Computed values

## (101) face of α-cristobalite SiO2 bearing 2.4 –OSi(CH3)3 and 2.4 –OH groups per square nanometer, band of the symmetric C-H stretch of CH3 bonded to Si (2 modes per cell) at the reacting site before the step O-H* + SiMe3(NMe2) → O-SiMe3* + HNMe2, cell covering 1.6 square nanometres
PBEsol results
remark: not checked against measurements; one of several forms of this termination; rough, from few k-points
integrated IR absorption intensity per cell, summed over both in-plane polarisations: 2.9 km/mol